| Crystal | Symmetry | Case | Method | Energy of substitution [eV] |
|---|---|---|---|---|
| hexagonal SnTe2 (tin ditelluride) | P63mc | substitutional Al on the Sn site (Al(Sn)), 1 in 8 | rVV10 | -0.20 |